Computed values

compound & system & theory & remark & workfunction [eV] \\
\hline
VGeSb & (100) film, slab thickness of about 7 Å, indexed in the ordered cell, V atoms nearest the surface replaced with Nb & hybrid DFT (HSE06) & doubtful & 4.2 \\
Fe3Ir8 & (100) film, around 8 Å thick, {510} surface in the parent cubic setting, substitutional Co on the outermost Ir sites & hybrid DFT (HSE06) & doubtful & 4.8 \\